When CuFeCr2O7 (P1) is calculated with r2SCAN+U, the hole eff. mass (17° from [10−1]) is 1.2 m₀, the hole eff. mass (11° from [101]) is 3.7 m₀ and the effective mass of holes at 19° to the ac-plane normal is 7.1 m₀.

When CsZnPuTe3 (Cmcm) is calculated with r2SCAN+rVV10, the hole effective mass along the c axis is 0.22 m₀, the hole effective mass along the a axis is 1.2 m₀ and the hole eff. mass (b direction) is 2.6 m₀.

We ran r²SCAN on Rb2Ga2O(OH)6 (Aea2) and found that its hole eff. mass (b direction) is 8.6 m₀, its hole effective mass along the a axis is 41 m₀ and its hole effective mass along the c axis is 45 m₀.

We ran r2SCAN+U on BaVWO6 (C2) and found that its hole eff. mass (20° from [10−1]) is 5.9 m₀, its hole eff. mass (14° from [101]) is 23 m₀ and its hole eff. mass (b direction) is 24 m₀.

We ran r2SCAN+U on NiCrO4 (C2/m) and found that its valence-band hole effective mass at an angle of 21° to c is 4.2 m₀, its hole eff. mass (b direction) is 5.0 m₀ and its hole eff. mass (3° from [101]) is 6.4 m₀.

When AgVO3 (Cmcm) is calculated with r²SCAN, the hole effective mass along the c axis is 1.1 m₀ and the hole effective mass along the a axis is 1.5 m₀.

When C2H4N2O4 (P-1) is calculated with r2SCAN+rVV10, the hole eff. mass (2° from [1−10]) is 7.4 m₀.

When TlFeBr4 (Pnna) is calculated with r2SCAN+U+rVV10, the hole effective mass along the c axis is 3.8 m₀, the hole effective mass along the a axis is 3.8 m₀ and the hole eff. mass (b direction) is 4.8 m₀.

When Sr3OS2 (P-3m1) is calculated with r²SCAN, the m* of holes parallel to the (001) plane is 0.84 m₀ and the hole effective mass along the c axis is 1.7 m₀.

When KC2N3 (P2_1/c) is calculated with r²SCAN, the hole effective mass along the a axis is 6.4 m₀.

We ran r2SCAN+U on Zn2Al3CrO8 (R-3m) and found that its m* of holes parallel to the (001) plane is 7.2 m₀ and its hole effective mass along the c axis is 15 m₀.

We ran r²SCAN on Li2NdErSe4 (P2/m) and found that its hole effective mass perpendicular to the bc plane is 0.35 m₀, its hole effective mass along the c axis is 1.9 m₀ and its hole eff. mass (b direction) is 1.9 m₀.